According to MACE-MPA-0 (machine-learned potential), AlBiLa₂O₆ in P4/mmm, #123 has a frequency of the lowest Γ-point optical mode (negative values denote imaginary frequencies) of -247.2 cm-1.
At the PBEsol level, In2O3 in P-3m1 (remark: doubtful) shows a theoretical energy gap of 0.7 eV. Experiment gives In2O3 (Ia-3) a band gap of 2.8 eV (indirect).
According to RPBE, Zr₃Sn₃P₅N₃ in P-6, #174 (remark: doubtful: it includes the strain energy of another functional's geometry) has a formation energy from the elements of -0.2 eV/atom.
According to PBE, TiSi₂O₆ in C222, #21 (uniaxial [010] strain of -2.4%, laterally clamped) (remark: without LO-TO splitting) has a maximum zone-center phonon frequency (no LO-TO splitting) of 1152 cm-1.
At the PBE level, Ga₄AsSb₃ in R3m, #160 (remark: doubtful) shows a DOS near EF (about ±0.2 eV) of 0.038 states/eV per atom.
According to LDA, AlGaIn₆N₈ in P3m1, #156 has an effective mass of electrons of 0.06 m₀.
According to r²SCAN+rVV10, WTaSSe₃ in P3m1, #156 (under biaxial strain of +0.75% in the (0001) plane) has a DOS near EF (about ±0.2 eV) of 0.405 states/eV per atom, an energy difference ΔE with respect to the unstrained lattice of 1.734 meV atom⁻¹ and an average in-plane stress (tensile positive) of 1.828 GPa.
At the PBEsol level, TiSi₃O₈ in P3m1, #156 shows a volume of 19 A^3/atom.
According to r2SCAN, AlCuPt in I4mm, #107 (P = 9 GPa) has a theoretical energy gap of 0.0 eV.
At the PBE level, Al₃AgLi₂O₆ in C2/m, #12 shows an a-axis lattice constant of 10.66 Å, a b-axis lattice constant of 2.874 Å, a c lattice constant of 8.523 Å, a ρ_calc of 4.360 g cm⁻³, a mean nearest-neighbor separation of 2.002 Å and a β (conventional cell) of 119.3 degrees.
At the PBE+D3(BJ) level, Mg2ZnO3 in C2/m shows a hole effective mass mh* harmonically averaged over directions of 1.419 m₀.
At the Stillinger-Weber (force field) level, Hg₂SSe in P-4m2, #115 (under biaxial strain of +1% in the (001) plane) shows a frequency of the lowest Γ-point optical mode (negative values denote imaginary frequencies) of 69.78 cm-1.
According to LDA+U, PFeO3 in P4mm (at 5 GPa) has a maximum atom-resolved spin moment of 3.970 Bohr magnetons.
At the PBE+D3(BJ) level, TiPtS4 in P2/m (remark: without LO-TO splitting) shows a maximum zone-center phonon frequency (no LO-TO splitting) of 342 cm-1.
According to LDA, PbGe2C in R3m (+1.6% biaxial strain in the (11-20) plane, other dimensions held) has a theoretical energy gap of 0.0 eV.
According to r2SCAN, Al₂MgSiO₆ in P-3m1, #164 (under biaxial strain of -1.5% in the (0001) plane) has an effective mass of electrons of 0.48 m₀.